Calculated properties

Crystal  Space group  System  Functional  Work function φ [eV]
SrGa5  P6/mmm  (11-20) surface, 9.1 Å film  PBEsol  3.5
cubic Rh4InSe8 (001)  F-43m, cubic  film thickness 15.8 Å  HSE06  5.7
BaOsF6  R-3  (11-20) surface, 3.7 Å film  AM05  4.5
tetragonal NbPd7 (100)  I4/mmm, tetragonal  film thickness 9.8 Å  r²SCAN+SOC  4.8